Calculated properties

Compound; Space group; Case; Method; Remark; Result
CoSi2(111)/3C-SiC(111) coincidence interface (Si/Si termination) containing interstitial H; -; areal solute density 1/1.10 nm⁻², commensurate 9:13 surface cells, θ = 13.9°, ε(SiC) = 1.5%, 1.5%; DFT (PBEsol); "the same calculation in r2SCAN missed its lab check; an idealized interface, with no sites tried inside the SiC"; ΔW_sep per solute atom (Rice-Wang), solute on the CoSi2 fracture surface, negative for embrittlement -0.50 eV
zinc-blende GaAs; F-43m; interstitial Ni, in the growth that favours it most, with chemical potentials relative to the elements of -0.27 eV for Ni; r²SCAN with HSE06 band edges; "a lower state may be missing; not checked against measurements"; "defect formation energy ΔHD,q (q = +1, EF = EV) 1.59 eV; defect formation energy ΔHD,q (q = 0, EF = EV) 1.90 eV; formation energy ΔEf with the Fermi level at the center of the bandgap 1.90 eV"